First-principles data

Calculations on KAu(IO3)4 (C2) (at 300 K) with r²SCAN yield a lattice thermal conductivity κL of an individual 100 nm crystallite along the a axis of 0.87 W/(m·K), a lattice thermal conductivity along the b axis within a single 100 nm grain of 0.46 W/(m·K) and a lattice thermal conductivity along the c axis within a single 100 nm grain of 0.88 W/(m·K).
Calculations on free holes in HgAgPS4 (Pc, monoclinic) with HSE06 + spin-orbit coupling yield a thermopower S with 1e+18 carriers/cm³ at 900 K of 687 μV K⁻¹, a thermopower S with 1e+19 carriers/cm³ at 900 K of 489 μV K⁻¹, a thermopower S with 1e+20 carriers/cm³ at 900 K of 296 μV K⁻¹ and a thermopower S with 1e+21 carriers/cm³ at 900 K of 129 μV K⁻¹.